SnPtSSe₃, two-dimensional crystal by PBEsol (remark: doubtful) -> ionization potential 5.46 eV
Sb₂Se₂Te, two-dimensional crystal, +1.5% biaxial strain in its plane by rev-vdW-DF2 (remark: doubtful) -> ionization potential 4.40 eV
Li₄OI₂, two-dimensional crystal by PBEsol -> ionization potential 5.99 eV
ZrSnS₄, two-dimensional crystal, +2% uniaxial strain in its plane, at right angles to a shortest lattice vector, other dimensions held by LDA -> ionization potential 6.64 eV
Al₂SeS, two-dimensional crystal by LDA -> ionization potential 6.21 eV
SnSSe, two-dimensional crystal, +1.2% uniaxial strain along a shortest lattice vector by PBEsol+SOC (remark: doubtful) -> ionization potential 6.31 eV
W₂HfS₃Se₃, two-dimensional crystal by PBEsol (remark: doubtful) -> ionization potential 5.73 eV
SnCdSe₂, two-dimensional crystal by LDA (remark: doubtful) -> ionization potential 5.60 eV
BiSbSeTe₂, two-dimensional crystal, -1% biaxial strain in its plane by HSEsol -> ionization potential 5.55 eV
SnZnS₂, two-dimensional crystal, on the lattice of SnZnSe2 by PBE0@PBE (remark: doubtful) -> ionization potential 6.75 eV
BiSbTe₃, two-dimensional crystal, +1.5% biaxial strain in its plane by HSE06@PBE (remark: doubtful) -> ionization potential 5.31 eV
Nb₂MoS₄Se₂, two-dimensional crystal by PW91 (remark: doubtful) -> ionization potential 5.89 eV
WSeTe, sheet by PBE (remark: doubtful) -> ionization potential 5.28 eV
Cd₃Pb₂SiCl₁₈, two-dimensional crystal by PBEsol+D3(BJ) -> ionization potential 7.47 eV
PbHgBr4, sheet by PBEsol -> ionization potential 6.74 eV
AlS (aluminium monosulfide), two-dimensional crystal, on the lattice of AlSe by PBEsol -> ionization potential 5.35 eV
GaTe (gallium(II) telluride), two-dimensional crystal, +1.6% biaxial strain in its plane by LDA -> ionization potential 5.41 eV
Bi₂Te₂S, two-dimensional crystal by PBE -> ionization potential 5.46 eV
GeSb2S4, sheet by PBE0@PBE (remark: doubtful) -> ionization potential 5.70 eV
GaAsP2, sheet by PBE (remark: doubtful) -> ionization potential 5.52 eV
Sn₃PbS₂Se₂, two-dimensional crystal, +1.5% biaxial strain in its plane by r²SCAN (remark: doubtful) -> ionization potential 4.76 eV
Bi₃SbTe₆, two-dimensional crystal by PBEsol -> ionization potential 5.27 eV
CdSeMoO₆, two-dimensional crystal, -1.5% biaxial strain in its plane by HSE06@PBE -> ionization potential 9.62 eV
WO₂ (tungsten(IV) oxide), two-dimensional crystal by HSE06@PBE -> ionization potential 6.71 eV